DFT results

[DFT (r2SCAN)] Ca2AlSi in P21/m: ε″ (interband, 0.5 eV) = 4.5, ε″ (interband, 0.75 eV) = 5.3, ε″ (interband, 1 eV) = 9.8, ε″ (interband, 1.25 eV) = 11, ε″ (interband, 1.5 eV) = 16, ε″ (interband, 2 eV) = 16
[r2SCAN+rVV10] PbRbSb in Pnma: ΔE_f = -0.42 eV/atom
[hybrid DFT (HSE06)] Tl2PuCl6 in C2/m: calculated smallest direct gap = 2.55 eV
[DFT (r2SCAN)] V2TaHfGe2 in P4mm: hafnium 5d density of states at the Fermi energy per eV per hafnium atom = 0.44, tantalum 5d density of states at the Fermi energy per eV per tantalum atom = 0.62, vanadium 3d density of states at the Fermi energy per eV per vanadium atom = 0.56, germanium 4s density of states at the Fermi energy per eV per germanium atom = 0.004, germanium 4p density of states at the Fermi energy per eV per germanium atom = 0.062
[DFT (r2SCAN)] Al11Zr4Ge in Pmmm: ε″ (interband, 0.5 eV) = 30, ε″ (interband, 0.75 eV) = 23, ε″ (interband, 1 eV) = 28, ε″ (interband, 1.25 eV) = 26, ε″ (interband, 1.5 eV) = 27, ε″ (interband, 2 eV) = 31
[hybrid DFT (HSE06)] Li2Ti2Pt2GaAl in P-4m2: calculated bandgap energy = 1.68 eV
[r2SCAN+rVV10 shifted to the HSE06 gap] PaBaRbS4 in I4mm: calculated absorption onset relative to the band gap = 0.70 eV, direct optical absorption onset E_onset at 10 μm⁻¹ = 3.05 eV, direct-transition absorption coefficient α(589 nm) = 0.00 per μm, ideal PCE at 0.5 μm absorber thickness (direct transitions only) = 5.9 %
[DFT (r2SCAN)] AuPt2MgO6 in Cmmm: optical reflectivity R at 450 nm = 31 %, optical reflectivity R at 550 nm = 27 %, optical reflectivity R at 633 nm = 23 %, optical reflectivity R at 650 nm = 22 %